[r2SCAN+U] Fe3In2O6 (P-1): formation enthalpy = -1.58 eV atom⁻¹
[r2SCAN meta-GGA] Ba3FeN5W (P-1): formation enthalpy = -0.93 eV atom⁻¹
[r2SCAN meta-GGA] O4TiTl4 (P42/n): formation enthalpy = -1.55 eV atom⁻¹
[r2SCAN+rVV10] As3Cr2Y (P21/m): formation enthalpy = -0.84 eV atom⁻¹
[r2SCAN meta-GGA] Ge2ScW (Cmmm): formation enthalpy = -0.40 eV atom⁻¹
[r2SCAN+rVV10] RuSnSi2As5 (Pca21): formation enthalpy = -0.16 eV atom⁻¹
[r2SCAN meta-GGA] GeMn6N2Zn (Pmmn): formation enthalpy = -0.36 eV atom⁻¹
[r2SCAN+rVV10] Te4VZr (P2/m): formation enthalpy = -0.73 eV atom⁻¹
[r2SCAN meta-GGA] InGe3N3 (P63mc): formation enthalpy = 0.06 eV atom⁻¹
[r2SCAN+rVV10] LiTe4V3 (P63/mmc): formation enthalpy = -0.71 eV atom⁻¹
[r2SCAN meta-GGA] LiZnCo4Mo2N8 (P-42m): formation enthalpy = -0.18 eV atom⁻¹
[r2SCAN+U] IrO5V2 (C2/c): formation enthalpy = -1.94 eV atom⁻¹
[r2SCAN meta-GGA] Pt4Ge5 (Cmc21): formation enthalpy = -0.37 eV atom⁻¹
[r2SCAN+rVV10] BiFSb (C2/m): formation enthalpy = -1.16 eV atom⁻¹
[r2SCAN meta-GGA] CrN2W (Amm2): formation enthalpy = -0.63 eV atom⁻¹
[r2SCAN meta-GGA] silver antimonate (P-1): formation enthalpy = -1.13 eV atom⁻¹
[r2SCAN meta-GGA] MoN5Zr3 (Cmcm): formation enthalpy = -1.48 eV atom⁻¹
[r2SCAN+rVV10] Sc2SeTe2 (Fddd): formation enthalpy = -1.61 eV atom⁻¹
[r2SCAN+U+rVV10] MnFeO2(OH) (P-1): formation enthalpy = -1.58 eV atom⁻¹
[r2SCAN+rVV10] NiTi2Te5 (R-3m): formation enthalpy = -0.69 eV atom⁻¹
[r2SCAN meta-GGA] Ga2O3Zr (P21/c): formation enthalpy = -2.38 eV atom⁻¹
[r2SCAN+rVV10] P2PtTi3 (Pmm2): formation enthalpy = -1.15 eV atom⁻¹
[r2SCAN+U] PdTiO2 (P21/m): formation enthalpy = -2.40 eV atom⁻¹
[r2SCAN meta-GGA] B2Nb7 (I4/mmm): formation enthalpy = -0.13 eV atom⁻¹
[r2SCAN meta-GGA] Cs3K7BaSb4 (R3m): formation enthalpy = -0.65 eV atom⁻¹
[r2SCAN meta-GGA] AcO2PTh (P3m1): formation enthalpy = -3.11 eV atom⁻¹
[r2SCAN meta-GGA] Ca3O4Sn (P21/m): formation enthalpy = -2.69 eV atom⁻¹
[r2SCANh] orthorhombic stannous tungstate: formation enthalpy = -1.98 eV atom⁻¹ [measured: SnWO4 (phase not stated): formation enthalpy -1163 kJ/mol, or -2.009 eV/atom (298 K)]
[r2SCAN+U] Fe3NaO9Pt2 (R-3c): formation enthalpy = -1.31 eV atom⁻¹
[r2SCAN meta-GGA] AlSi3 (R3m): formation enthalpy = 0.22 eV atom⁻¹
[r2SCAN meta-GGA] LaN5Zr3 (R3): formation enthalpy = -1.60 eV atom⁻¹
[r2SCAN meta-GGA] Ba3BiSnO4 (P4/nmm): formation enthalpy = -2.05 eV atom⁻¹